{"compound": "TiSi3O8", "space_group": "P-6m2", "system": "P-6m2 order with 30% unlike pairs", "method": "MACE-MPA-0+D3(BJ) (machine-learned potential)", "energy per atom referenced to the P3m1-ordered phase with 50% unlike pairs [meV atom⁻¹]": -6.887}
{"compound": "hexagonal NaLiSe2", "space_group": "P-6m2", "method": "MS2", "remark": "doubtful: it includes the strain energy of another functional's geometry", "energy per atom referenced to the P3m1-ordered phase with 50% unlike pairs [meV atom⁻¹]": 0.383}